DFT results

| formula | symmetry | case | functional | remark | result | measured |
|---|---|---|---|---|---|---|
| Ru<sub>6</sub>Rh<sub>7</sub>Co | P3m1 | (0001)-plane biaxial strain: -2% | DFT-PBE | - | theoretical electronic band gap 0.00 eV | - |
| Mn<sub>3</sub>Co<sub>3</sub>Sn<sub>2</sub> | P-4m2 | (001)-plane biaxial strain: -2.4%, cell clamped out of plane | DFT-PBE | - | magnetic moment per atom 1.47 μB/atom | - |
| Al<sub>3</sub>Ga<sub>2</sub>PAs<sub>4</sub> | R3m | - | GFN1-xTB (tight binding) | - | C<sub>44</sub> 27.06 GPa; Hill-averaged Poisson ratio 0.289; calculated Vickers hardness (empirical relation) 4.683 GPa; polycrystalline longitudinal sound velocity 5.059 km s⁻¹; transverse wave speed c<sub>T</sub> in a polycrystalline solid 2.756 km s⁻¹; Debye temperature Θ<sub>D</sub> from the average sound velocity 324.6 K | - |
| chalcopyrite CuGaSe<sub>2</sub> | I-42d | (001)-plane biaxial strain: -1.5% | DFT (LDA) | doubtful: the gap is so narrow that the bands may be inverted | electron effective mass m* 0.03 m₀ | - |
| TaCu | P6<sub>3</sub>/mmc | - | revPBE | - | volume 16.8 Å³ per atom | - |
| 4H-SiC | P6<sub>3</sub>mc | initial structure: P63mc, variant 2 | WC | - | formation energy -0.26 eV per atom | formation enthalpy = -66.6 kJ/mol (4H) |
| CoAgCu | Imm2 | - | EAM (force field) | - | isotropic shear modulus μ (Hill approximation) 31.49 GPa; E<sub>Hill</sub> 87.61 GPa; Hill-averaged Poisson ratio 0.391; polycrystalline longitudinal sound velocity 4.347 km s⁻¹; transverse wave speed c<sub>T</sub> in a polycrystalline solid 1.838 km s⁻¹; Debye temperature Θ<sub>D</sub> from the average sound velocity 258.7 K | - |
| LaScO<sub>3</sub> | C2/m | - | MACE-MPA-0 (machine-learned potential) | - | compression modulus 109 GPa | - |